{"formula": "CrWSi4", "sg": "F222", "xc": "HSE06", "V/N [Å³/atom]": 12.5}
{"formula": "ZnCd3Te3S", "sg": "Cm", "xc": "PBEsol", "lowest optical phonon frequency at Γ (imaginary shown as negative) [cm⁻¹]": 40.44}
{"formula": "monoclinic AgAuBa₂O₄", "sg": "C2/m, monoclinic", "xc": "LDA", "ΔH_f [eV per atom]": -1.73}
{"formula": "tetragonal AgIn₂LiS₄", "sg": "I-4, tetragonal", "xc": "PBEsol", "remark": "doubtful", "average electronic part of the relative permittivity": 6.358, "orientationally averaged refractive index in the long-wavelength limit": 2.521}
{"formula": "orthorhombic AlMo₂", "sg": "Cmcm, orthorhombic", "xc": "PBEsol", "V/N [Å³/atom]": 15.1}
{"formula": "orthorhombic CN₃Nb₄", "sg": "Fmm2, orthorhombic", "xc": "HSE06", "V/N [Å³/atom]": 10.8}
{"formula": "cubic BeMg₃Se₄", "sg": "P-43m, cubic", "xc": "SOGGA", "effective mass of electrons [m0]": 0.19}
{"formula": "tetragonal Cd₂InPt", "sg": "P4/mmm, tetragonal", "xc": "PBEsol", "average DOS within approximately ±0.2 eV of the Fermi level [states/eV per atom]": 0.303, "average Fermi velocity [10⁵ m/s]": 10.85, "VRH shear modulus G [GPa]": 21.21, "modulus of elasticity (Hill average) [GPa]": 59.76, "elastic constant C11 [GPa]": 139.7, "elastic constant C12 [GPa]": 102.2}
{"formula": "orthorhombic GeHfMgO₅", "sg": "Cmc2₁, orthorhombic", "xc": "TM", "calculated band-gap energy [eV]": 3.69}
{"formula": "monoclinic ordered CdSiP₀.₅SbAs₀.₅", "sg": "C2, monoclinic", "xc": "r2SCAN", "directionally averaged hole effective mass (harmonic mean) [m0]": 0.142, "ω_max(Γ) of the simulation cell [cm⁻¹]": 425.7, "ΔH_mix relative to Cd₂Si₂PAs₃ (C2) and Cd₂Si₂PSb₃ (C2) [meV atom⁻¹]": 24.09}
{"formula": "ZrRhAu2", "sg": "P4/mmm", "xc": "SCAN", "V/N [Å³/atom]": 16.8}
{"formula": "Ag3InSnBi", "sg": "R3", "xc": "HSE06", "calculated band-gap energy [eV]": 0.00}
{"formula": "tetragonal P₂SiSr", "sg": "I-42d, tetragonal", "xc": "r2SCAN", "V/N [Å³/atom]": 23.0}
{"formula": "monoclinic ordered In₀.₅Ga₀.₅S₀.₇₅Se₀.₂₅", "sg": "Cm, monoclinic", "xc": "r2SCAN+rVV10", "lattice parameter along the a axis [Å]": 16.27, "cell parameter along the b axis [Å]": 3.756, "c [Å]": 6.528, "crystal density [g/cm3]": 4.569, "average nearest-neighbor distance [Å]": 2.388, "β (conventional cell) [deg]": 97.58}
{"formula": "hexagonal GeHf₄InN₂", "sg": "P-6m2, hexagonal", "xc": "r2SCAN", "crystal density [g/cm3]": 12.09, "average nearest-neighbor distance [Å]": 2.420, "lattice parameter along the a axis [Å]": 3.235, "c [Å]": 14.08, "average distance from the Ge site to its 12 nearest neighbors [Å]": 3.022}
{"formula": "Sc2RuP", "sg": "Amm2", "xc": "PET-OMAD-S (machine-learned potential)", "remark": "doubtful: it relaxed to a cell whose proportions differ from the given one's by over 8%", "bulk modulus B_0 [GPa]": 116}
{"formula": "hexagonal In₂Ni₂Te", "sg": "P-6m2, hexagonal", "xc": "PBEsol", "calculated band-gap energy [eV]": 0.00}
{"formula": "orthorhombic B₄Mo₃", "sg": "Immm, orthorhombic", "xc": "HSE12s", "lowest optical phonon frequency at Γ (imaginary shown as negative) [cm⁻¹]": 52.47}
{"formula": "GeSc2Te4", "sg": "R-3m", "case": "+1.5% biaxial strain in the (0001) plane, other dimensions held", "xc": "rVV10", "lowest optical phonon frequency at Γ (imaginary shown as negative) [cm⁻¹]": 35.92}
{"formula": "tetragonal Al₂Co₂Ti", "sg": "I4/mmm, tetragonal", "case": "6 GPa", "xc": "optB86b-vdW", "net spin moment [Bohr magnetons per atom]": 0.49}
{"formula": "rhombohedral AlCuF₆", "sg": "R-3, rhombohedral", "xc": "HISS", "remark": "doubtful", "directionally averaged hole effective mass (harmonic mean) [m0]": 3.681}
{"formula": "Cd2Hg2ZnS5", "sg": "I-4m2", "case": "-1.5% biaxial strain in the (001) plane", "xc": "HSE06", "lowest optical phonon frequency at Γ (imaginary shown as negative) [cm⁻¹]": 28.17}
{"formula": "tetragonal BaLi₂O₄Ti", "sg": "I-42m, tetragonal", "case": "uniaxial [001] strain of +1.5%, laterally clamped", "xc": "rigid-ion Morse (force field)", "E_strained − E_unstrained [meV atom⁻¹]": 0.963, "uniaxial tensile stress (negative in compression) [GPa]": 1.504}
{"formula": "orthorhombic NbNi₂", "sg": "Cmcm, orthorhombic", "case": "(001) plane strained biaxially by +1.6%", "xc": "SevenNet-0 (machine-learned potential)", "V/N [Å³/atom]": 13.2}
{"formula": "rhombohedral Ga₂O₅Zn₂", "sg": "R3m, rhombohedral", "case": "(10-10) plane strained biaxially by -3%", "xc": "r2SCAN", "lowest optical phonon frequency at Γ (imaginary shown as negative) [cm⁻¹]": 58.02}
{"formula": "rhombohedral IrS₂Tl", "sg": "R-3m, rhombohedral", "xc": "PBEsol", "average DOS within approximately ±0.2 eV of the Fermi level [states/eV per atom]": 0.230, "average Fermi velocity [10⁵ m/s]": 3.027}
{"formula": "hexagonal B₆V₂Zr", "sg": "P6/mmm, hexagonal", "xc": "LDA", "average DOS within approximately ±0.2 eV of the Fermi level [states/eV per atom]": 0.405}
{"formula": "orthorhombic HgSeSn", "sg": "Cmme, orthorhombic", "case": "6 GPa", "xc": "r2SCAN", "V/N [Å³/atom]": 24.0}
{"formula": "NbWCN", "sg": "Amm2", "xc": "PBEsol+DMFT", "largest long-lived d-shell local moment in the paramagnetic state [μ_B]": 0.067, "instantaneous d-shell moment (maximum over sites) [μ_B]": 1.634, "m*/m_band": 1.038}
{"formula": "rhombohedral LuRbTe₂", "sg": "R-3m, rhombohedral", "case": "using the CsLuTe₂ cell parameters", "xc": "HSE06", "calculated band-gap energy [eV]": 2.13}
{"formula": "rhombohedral O₆SbYZn₂", "sg": "R3, rhombohedral", "xc": "r2SCAN", "effective mass of electrons [m0]": 0.32}
{"formula": "orthorhombic Al₂CuGa₂InO₈", "sg": "Imm2, orthorhombic", "xc": "BEEF-vdW", "remark": "doubtful: it includes the strain energy of another functional's geometry", "ΔH_f [eV per atom]": -2.02}